Computed values

## Pt-Au-Ag compound PtAuAg2 (R-3m), 1 + 1 superlattice
RPA@r²SCAN results
energy of formation: -0.04 eV per atom

## As2CaCd2MgSb2Sr2 (Cm)
hybrid DFT (HSE06) results
energy of formation: -0.88 eV per atom

## V-Mo-Rh-Ga compound V3Mo3RhGa (R-3), 2 + 2 superlattice
PET-OMat-S (machine-learned potential) results
energy of formation: -0.19 eV per atom

## potassium titanium chloride K2TiCl5 (P4/mmm)
rMS-RPBEl results
remark: doubtful: it includes the strain energy of another functional's geometry
energy of formation: -1.74 eV per atom

## GeSSe (C2/m)
SCAN+rVV10 results
remark: doubtful: it includes the strain energy of another functional's geometry
energy of formation: -0.31 eV per atom

## Rh3Co (Pm-3m)
TM results
remark: doubtful: it includes the strain energy of another functional's geometry
energy of formation: 0.06 eV per atom

## iron rubidium potassium selenide Fe4RbKSe4 (P4/nmm), 2 + 2 superlattice
DFT (PBEsol) results
energy of formation: -0.48 eV per atom

## As2Cu2GeSiTe2 (R3m), 1 + 1 superlattice
OFR2 results
remark: doubtful: it includes the strain energy of another functional's geometry
energy of formation: -0.02 eV per atom

## Fe-Co-Pt compound Fe2CoPt (P-6m2)
optB88-vdW results
energy of formation: 0.04 eV per atom

## Zr2Ti2IrCu (P4/mmm), 1 + 1 superlattice
MACE-MPA-0 (machine-learned potential) results
energy of formation: -0.36 eV per atom

## Pd4STe (P-6m2), 1 + 1 superlattice
optPBE-vdW results
energy of formation: -0.14 eV per atom

## BiInSeTe (P3m1), 3 + 3 superlattice
PET-OMAD-S+D3(BJ) (machine-learned potential) results
energy of formation: -0.29 eV per atom